{"compound": "Ti8CN", "space_group": "Fm-3m", "method": "DFT (r2SCAN)", "DOS near EF (about ±0.4 eV) [states/eV per atom]": 1.150, "highest Γ-point phonon frequency of the simulation cell [cm⁻¹]": 603.6, "E_mix (ref. Ti4N and Ti4C, both Pm-3m) [meV atom⁻¹]": -5.097}
{"compound": "LaSn2", "space_group": "I4_1/amd", "method": "MACE-MPA-0 (machine-learned potential)", "E_f [eV atom⁻¹]": -0.54}
{"compound": "NiSe2", "space_group": "P-3m1", "system": "(0001) in-plane biaxial strain of -2.4%", "method": "HSE06+D3(BJ)", "calculated energy band gap [eV]": 0.00}
{"compound": "NdIrSi3", "space_group": "I4mm", "system": "constrained to the NdCoSi3 lattice", "method": "DFT (PBEsol)", "mean nearest-neighbour distance [angstrom]": 2.430, "avg. NN distance at the Ir site (5 neighbors) [angstrom]": 2.301}